DFT results

HSE06 + SOC gives Al0.4375Ga0.5625As/MgS on GaAs(110) a valence band lineup (first layer measured from the second layer) of 2.566 eV, a computed band gap E_g of the first layer of 1.921 eV and a computed band gap E_g of the second layer of 4.532 eV.
HSE06 + SOC predicts that the interface of Ge with In0.5Al0.1875Ga0.3125P grown on Ge(110) has a valence band lineup (first layer measured from the second layer) of 1.131 eV, a computed band gap E_g of the first layer of 0.716 eV and a computed band gap E_g of the second layer of 2.153 eV.
HSE06 + SOC gives the interface of InAlSb (In fraction 0.0625) with In0.0625Al0.1875Ga0.75As0.25Sb0.75 grown on GaSb(001) a valence band lineup (first layer measured from the second layer) of -0.231 eV and a computed band gap E_g of the first layer of 1.402 eV.
a dielectric-dependent hybrid + SOC predicts that the interface of PbZr0.75Sn0.25O3 with PbZrO3 grown on PbZr0.75Sn0.25O3(001) has a valence band lineup (first layer measured from the second layer) of -0.091 eV, a computed band gap E_g of the first layer of 3.600 eV and a computed band gap E_g of the second layer of 3.611 eV.
HSE06 + SOC gives Al0.625Ga0.375N/Al0.25Ga0.75N on In0.125Al0.875N(0001) (remark: this method failed a lab check: barrier for holes) a valence band lineup (first layer measured from the second layer) of -0.217 eV.
a dielectric-dependent hybrid + SOC predicts that the interface of Sr0.5Ca0.5SnO3 with PbTiO3 grown on Sr0.5Ca0.5SnO3(001) has a valence band lineup (first layer measured from the second layer) of -1.833 eV, a computed band gap E_g of the first layer of 4.622 eV and a computed band gap E_g of the second layer of 2.351 eV.
HSE06 + SOC predicts that the interface of GaSb with CdMgSe (Cd fraction 0.9375) grown on GaSb(110) has a valence band lineup (first layer measured from the second layer) of 1.552 eV, a computed band gap E_g of the first layer of 0.593 eV and a computed band gap E_g of the second layer of 1.498 eV.
a dielectric-dependent hybrid + SOC gives the interface of β-(Al0.375Ga0.625)2O3 with β-Al1.25In0.25Ga0.5O3 grown on β-(Al0.375Ga0.625)2O3(010) (remark: this method failed a lab check: barrier for holes) a valence band lineup (first layer measured from the second layer) of 0.159 eV.
a dielectric-dependent hybrid + SOC predicts that the interface of β-(Al0.625Ga0.375)2O3 with β-(Al0.125Ga0.875)2O3 grown on β-Al0.5Ga1.5O3(−201) (remark: this method failed a lab check: barrier for holes) has a valence band lineup (first layer measured from the second layer) of -0.272 eV.
a dielectric-dependent hybrid + SOC predicts that the interface of β-AlGaO3 with β-(Al0.125Ga0.875)2O3 grown on β-(Al0.125Ga0.875)2O3(−201) (remark: this method failed a lab check: barrier for holes) has a valence band lineup (first layer measured from the second layer) of -0.126 eV.
a dielectric-dependent hybrid + SOC gives the interface of SrTi0.75Ge0.25O3 with KSbO3 grown on SrTi0.75Ge0.25O3(001) a valence band lineup (first layer measured from the second layer) of 0.828 eV, a computed band gap E_g of the first layer of 3.645 eV and a computed band gap E_g of the second layer of 1.797 eV.
HSE06 + SOC predicts that the interface of AlGaN (Al fraction 0.8125) with AlGaN (Al fraction 0.9375) grown on AlN(0001) (remark: this method failed a lab check: barrier for holes) has a valence band lineup (first layer measured from the second layer) of 0.049 eV.
a dielectric-dependent hybrid + SOC predicts that β-Al0.25In0.25Ga1.5O3/β-Al0.25Ga1.75O3 on β-Al0.25Ga1.75O3(010) (remark: this method failed a lab check: barrier for holes) has a valence band lineup (first layer measured from the second layer) of 0.017 eV.
a dielectric-dependent hybrid + SOC gives the interface of β-(Al0.375Ga0.625)2O3 with β-Al1.5In0.25Ga0.25O3 grown on β-Al1.25Ga0.75O3(001) (remark: this method failed a lab check: barrier for holes) a valence band lineup (first layer measured from the second layer) of 0.140 eV.
HSE06 + SOC gives the interface of InAs with CdSe grown on InAs(110) a valence band lineup (first layer measured from the second layer) of 0.800 eV, a computed band gap E_g of the first layer of 0.300 eV and a computed band gap E_g of the second layer of 1.382 eV.
a dielectric-dependent hybrid + SOC gives the interface of CaZrO3 with PbHf0.25Sn0.75O3 grown on La0.5Bi0.5ScO3(001) a valence band lineup (first layer measured from the second layer) of -0.818 eV, a computed band gap E_g of the first layer of 6.110 eV and a computed band gap E_g of the second layer of 3.443 eV.
a dielectric-dependent hybrid + SOC gives the interface of LaGa0.25Sc0.75O3 with BaTiO3 grown on LaGa0.25Sc0.75O3(001) a valence band lineup (first layer measured from the second layer) of -0.337 eV, a computed band gap E_g of the first layer of 6.390 eV and a computed band gap E_g of the second layer of 3.159 eV.
HSE06 + SOC gives AlAs0.4375P0.0625Sb0.5/CdS0.9375Te0.0625 on InP(110) a valence band lineup (first layer measured from the second layer) of 1.217 eV, a computed band gap E_g of the first layer of 1.531 eV and a computed band gap E_g of the second layer of 1.797 eV.
a dielectric-dependent hybrid + SOC gives the interface of Sr0.5Pb0.5TiO3 with PbHf0.25Ti0.75O3 grown on SrTiO3(001) a valence band lineup (first layer measured from the second layer) of 0.011 eV, a computed band gap E_g of the first layer of 2.535 eV and a computed band gap E_g of the second layer of 2.447 eV.
HSE06 + SOC gives the interface of Ge with Zn0.6875Cd0.3125S0.875Te0.125 grown on Ge(110) a valence band lineup (first layer measured from the second layer) of 1.555 eV, a computed band gap E_g of the first layer of 0.716 eV and a computed band gap E_g of the second layer of 2.149 eV.
HSE06 + SOC gives Al0.6875Ga0.3125N/In0.125Al0.875N on AlN(10−10) (remark: this method failed a lab check: barrier for holes) a valence band lineup (first layer measured from the second layer) of 0.046 eV.
a dielectric-dependent hybrid + SOC gives the interface of β-Al0.75In0.25GaO3 with β-(Al0.375Ga0.625)2O3 grown on β-Ga2O3(−201) (remark: this method failed a lab check: barrier for holes) a valence band lineup (first layer measured from the second layer) of 0.159 eV.
a dielectric-dependent hybrid + SOC predicts that the interface of Na0.5Ag0.5NbO3 with SrSn0.75Ti0.25O3 grown on SrSn0.75Ti0.25O3(001) has a valence band lineup (first layer measured from the second layer) of 0.930 eV, a computed band gap E_g of the first layer of 2.533 eV and a computed band gap E_g of the second layer of 5.160 eV.
HSE06 + SOC predicts that the interface of ZnSeTe (Te fraction 0.25) with InP grown on InP(110) has a valence band lineup (first layer measured from the second layer) of -0.062 eV, a computed band gap E_g of the first layer of 1.716 eV and a computed band gap E_g of the second layer of 1.384 eV.